Computed values

| compound | system | method | remark | bond dissociation energy at 0 K [eV] |
|---|---|---|---|---|
| gas-phase dissociation Ti(OMe)3 → Ti(OMe)2 + OCH3 | - | r²SCAN-D4//ωB97X-D3(BJ) | not checked against measurements | 4.56 |
| gas-phase dissociation PMe2(SMe) → PMe(SMe) + CH3 | - | r²SCAN-D4//ωB97X-D3(BJ) | not checked against measurements | 2.59 |
| vapor-phase MoBr(CO)3 splitting into neutral MoBr(CO)2 and CO fragments | - | CCSD(T)//ωB97X-D3(BJ) | not checked against measurements; a ground state's spin is unsure | 1.86 |
| the gas-phase dissociation ReCl → Re + Cl | - | r²SCAN-D4//ωB97X-D3(BJ) | not checked against measurements; includes a large, rough spin-orbit shift; a ground state's spin is unsure | 3.64 |
| dissociation of CoH2F into CoH2 and F in the gas phase | - | PBE0-D3(BJ)//ωB97X-D3(BJ) | not checked against measurements; a ground state's spin is unsure; a species has a lower, rearranged form | 2.99 |
| gas-phase dissociation Rh(C5Me5)(C2H4) → Rh(C5Me5) + C2H4 | - | PBE0-D3(BJ)//ωB97X-D3(BJ) | not checked against measurements | 2.10 |
| dissociation of gaseous W(NO) into W and NO | - | PBE0-D3(BJ)//ωB97X-D3(BJ) | not checked against measurements; a ground state's spin is unsure | 3.07 |
| vapor-phase Ir(NH2)3 splitting into neutral Ir(NH2)2 and NH2 fragments | - | r²SCAN-D4//ωB97X-D3(BJ) | not checked against measurements; includes a large, rough spin-orbit shift | 3.41 |
| the gas-phase dissociation GeH3(NHMe) → GeH2(NHMe) + H | - | PBE0-D3(BJ)//ωB97X-D3(BJ) | not checked against measurements | 3.24 |
| the gas-phase dissociation C2H → C2 + H | parent molecule: ethynyl radical | ωB97M-V//ωB97X-D3(BJ) | not checked against measurements | 4.95 |
| dissociation of RuCl2Br2 into RuCl2Br and Br in the gas phase | - | B2GP-PLYP-D3(BJ)//ωB97X-D3(BJ) | not checked against measurements | 2.26 |
| vapor-phase Ru(CO)2(NH3) splitting into neutral Ru(CO)(NH3) and CO fragments | - | r²SCAN-D4//ωB97X-D3(BJ) | not checked against measurements | 2.27 |
| dissociation of GeBrI2 into GeI2 and Br in the gas phase | - | CCSD(T)//ωB97X-D3(BJ) | not checked against measurements | 1.60 |
| the gas-phase dissociation LaMe3 → LaMe2 + CH3 | - | r²SCAN-D4//ωB97X-D3(BJ) | not checked against measurements | 2.50 |
| gas-phase dissociation W(NtBu)(NMe2)2 → W(NMe2)2 + NtBu | - | r²SCAN-D4//ωB97X-D3(BJ) | not checked against measurements; a ground state's spin is unsure | 5.88 |
| the gas-phase dissociation TaMe5 → TaMe4 + CH3 | - | ωB97M-V//ωB97X-D3(BJ) | not checked against measurements; a structure keeps a stray imaginary mode | 2.35 |